crystal	symmetry	theory	remark	result	experimental value
D019 InNi₃	-	DFT-r2SCAN	-	maximum on-site magnetic moment 0.43 μ_B; μ_0M_s 0.00 T; magnitude of the spin polarisation of the Fermi-level density of states 0.0 %; energetic preference for ferromagnetism over the lowest-lying alternative ordering -5 meV per magnetic atom	-
silver metaniobate	P6̄2m	DFT-r2SCAN	-	magnetic moment 0.00 μB per atom	-
VLiK₂F₆	Fm3̄m	r2SCAN+U	the magnetic order is undecided	magnetic moment 0.20 μB per atom	-
Ti₂KF₇	I4/mmm	r2SCAN+U	-	formation energy from the elements -3.55 eV atom⁻¹	-
In₂MgBr₄	Fd3̄m	DFT-PBE	-	magnetic moment 0.00 μB per atom	-
lanthanum hydroxide oxide	P6₃mc	r2SCAN+rVV10	-	magnetic moment 0.00 μB per atom	-
CaCu5-type lanthanum pentanickel	-	DFT-r2SCAN	-	density 8.56 g cm⁻³; cohesive energy 4.77 eV atom⁻¹; total DOS at the Fermi energy 0.697 per eV per atom	density 8.3 g/cm³
RbMo3Te3	P63/m	r2SCAN+rVV10	-	volume 27.6 Å^3/atom	-